Simulation summary

Sc6Ga2C (Fm-3m) was studied in r2SCAN, where its ε_2 at 3 eV excluding the intraband (Drude) term equals 15 and its ε_2 at 5 eV excluding the intraband (Drude) term equals 11. Within r2SCAN, Cr2Ni9Ga (P4/mmm) is found to have an ε_2 at 3 eV excluding the intraband (Drude) term of 16 and an ε_2 at 5 eV excluding the intraband (Drude) term of 6.0. HfPd6Zn (P4/mmm) was studied in r2SCAN, where its ε_2 at 3 eV excluding the intraband (Drude) term equals 20 and its ε_2 at 5 eV excluding the intraband (Drude) term equals 6.7. Within r2SCAN, SrLaRh2N2 (P-4m2) is found to have an ε_2 at 0.5 eV excluding the intraband (Drude) term of 23, an ε_2 at 0.75 eV excluding the intraband (Drude) term of 16, an ε_2 at 1 eV excluding the intraband (Drude) term of 12, an ε_2 at 1.25 eV excluding the intraband (Drude) term of 9.0, an ε_2 at 1.5 eV excluding the intraband (Drude) term of 8.0 and an ε_2 at 2 eV excluding the intraband (Drude) term of 8.2. Pd5Pt2Zn (Pbam) was studied in r2SCAN, where its ε_2 at 0.5 eV excluding the intraband (Drude) term equals 141, its ε_2 at 0.75 eV excluding the intraband (Drude) term equals 75, its ε_2 at 1 eV excluding the intraband (Drude) term equals 50, its ε_2 at 1.25 eV excluding the intraband (Drude) term equals 37, its ε_2 at 1.5 eV excluding the intraband (Drude) term equals 30 and its ε_2 at 2 eV excluding the intraband (Drude) term equals 19. Within r²SCAN+rVV10, TlSe-type InGaSe2 is found to have an ε_2 at 0.5 eV excluding the intraband (Drude) term of 0.02, an ε_2 at 0.75 eV excluding the intraband (Drude) term of 0.04, an ε_2 at 1 eV excluding the intraband (Drude) term of 0.06, an ε_2 at 1.25 eV excluding the intraband (Drude) term of 0.10, an ε_2 at 1.5 eV excluding the intraband (Drude) term of 0.92 and an ε_2 at 2 eV excluding the intraband (Drude) term of 6.1. InGa6Al (P4/mmm) was studied in r2SCAN, where its ε_2 at 0.5 eV excluding the intraband (Drude) term equals 216, its ε_2 at 0.75 eV excluding the intraband (Drude) term equals 136, its ε_2 at 1 eV excluding the intraband (Drude) term equals 74, its ε_2 at 1.25 eV excluding the intraband (Drude) term equals 59, its ε_2 at 1.5 eV excluding the intraband (Drude) term equals 49 and its ε_2 at 2 eV excluding the intraband (Drude) term equals 18. ScNiIn2 (Cmcm) was studied in r2SCAN, where its ε_2 at 3 eV excluding the intraband (Drude) term equals 15 and its ε_2 at 5 eV excluding the intraband (Drude) term equals 9.9. NiRh3Ga2 (P4/mmm) was studied in r2SCAN, where its ε_2 at 3 eV excluding the intraband (Drude) term equals 13 and its ε_2 at 5 eV excluding the intraband (Drude) term equals 5.4. Fe2Pt (Immm) was studied in r2SCAN, where its ε_2 at 0.5 eV excluding the intraband (Drude) term equals 41, its ε_2 at 0.75 eV excluding the intraband (Drude) term equals 33, its ε_2 at 1 eV excluding the intraband (Drude) term equals 26, its ε_2 at 1.25 eV excluding the intraband (Drude) term equals 27, its ε_2 at 1.5 eV excluding the intraband (Drude) term equals 26 and its ε_2 at 2 eV excluding the intraband (Drude) term equals 23. Sc2Rh5SnGe2 (P4/mbm) was studied in r2SCAN, where its ε_2 at 0.5 eV excluding the intraband (Drude) term equals 56, its ε_2 at 0.75 eV excluding the intraband (Drude) term equals 33, its ε_2 at 1 eV excluding the intraband (Drude) term equals 23, its ε_2 at 1.25 eV excluding the intraband (Drude) term equals 21, its ε_2 at 1.5 eV excluding the intraband (Drude) term equals 18 and its ε_2 at 2 eV excluding the intraband (Drude) term equals 19. Within r2SCAN, LaAg2Ga2 (P4/nmm) is found to have an ε_2 at 3 eV excluding the intraband (Drude) term of 8.5 and an ε_2 at 5 eV excluding the intraband (Drude) term of 7.4.